{"compound": "CuAlTe2", "space_group": "R3m", "system": "+1.5% uniaxial strain along [1-100]", "method": "PET-OMAD-S (machine-learned potential)", "remark": "without LO-TO splitting", "highest phonon wavenumber at q = 0 (without LO–TO splitting) [cm-1]": 364}
{"compound": "ordered HgS₀.₄Se₀.₄Te₀.₂", "space_group": "I-4m2", "method": "PBEsol", "remark": "without LO-TO splitting", "highest phonon wavenumber at q = 0 (without LO–TO splitting) [cm-1]": 243}